## HgSb2O6 in P-31m
r2SCAN+rVV10 results
volume: 13.1 Å³/atom

## N-doped ZnTe (10^19.5 cm⁻³) grown at 1000 °C with an anion share of 1
VASP (PBEsol) results
log10 of the holes per cm³: 19.36
log10 of the compensating charge per cm³: 19.28
supersaturation: 1.07 eV

## LiOH·H2O in C2/m
r2SCAN results
calculated band gap: 5.47 eV

## Tl3PaS4 in I-43m
r2SCAN+rVV10 results
volume: 28.2 Å³/atom